First-principles data

Calculations on CsSc₁₈Te₂₁ (P6̄2m) with r2SCAN+rVV10 yield a D_calc of 5.12 g/cm^3, a formation energy with respect to competing phases of 25 meV atom⁻¹, an E_coh of 4.63 eV atom⁻¹ and a density of states at the Fermi level of 0.41 per eV per atom.
Calculations on CsSc16N16 (Cmmm) with r²SCAN yield a Wulff shape elongation of 1.01, a flatness of the crystal's equilibrium form of 11.33, a relative area of the most exposed facet family in the Wulff construction of 85 %, an area-weighted mean surface energy from the Wulff construction of 0.26 J/m² and an ECS sphericity of 0.41.
With r²SCAN, we obtain for Li₃Hf₂ZrIr₃Si₃ (P3m1) a K0 of 174 GPa.
Calculations on RhAsSe (Pna2₁) with HSE yield a calculated smallest direct band-gap energy Eg,dir of 1.59 eV and a calculated band gap with SOC of 1.34 eV.
With r2SCAN, harmonic, we obtain for V₃GaC (Cmcm) a minimum optical phonon frequency at q = 0 (r2SCAN, imaginary given as negative) of 133 cm-1, an ω_max(Γ) (r2SCAN, no LO-TO splitting) of 699 cm-1, a min. cell-doubling phonon freq. (r2SCAN, imaginary as negative) of 62 cm-1, a frequency of the most unstable phonon mode from r2SCAN (negative, or 0 if all modes are stable) of 0 cm-1, a r²SCAN maximum phonon frequency ω_max of 699 cm-1 and a phonon DOS centroid (r2SCAN) of 317 cm-1.
Calculations on Ba₃Ru₂O₉ (Cmcm) with r²SCAN (remark: the magnetic order is undecided) yield a net spin moment of 0.29 μB per atom.
Calculations on Fe₈SiO₃(PO₄)(P₂O₇)₃ (P1) with r2SCAN+U yield a cell volume per atom of 11.1 A^3/atom.
Calculations on zincblende boron antimonide with HSE yield a calculated smallest direct band-gap energy Eg,dir of 3.46 eV and a calculated band gap with SOC of 1.13 eV.
Calculations on NiGeS (Pca2₁) with r²SCAN yield a D_calc of 6.11 g/cm^3, a formation energy with respect to competing phases of 11 meV atom⁻¹ and an E_coh of 4.24 eV atom⁻¹.
Calculations on W₅Mo₄S₃₀ (P3) with HSE06+D3 yield a net spin moment of 0.00 μB per atom.
With r²SCAN, we obtain for BiAlS₂(101) (P2/c) a WF of 4.68 eV.
Calculations on Ge2TeS (Pmc21) with r2SCAN+D4 yield a D_calc of 5.03 g/cm^3 and a formation energy with respect to competing phases of 73 meV atom⁻¹.